[DFT (PBEsol)] Cd1 Se1 [Fm-3m] (remark: doubtful): mean density of states in a window of roughly ±0.2 eV centred on E_F = 0.202 states/eV per atom
[DFT-LDA] Hf2 Te6 Ti1 [P-3m1]: mean density of states in a window of roughly ±0.2 eV centred on E_F = 0.398 states/eV per atom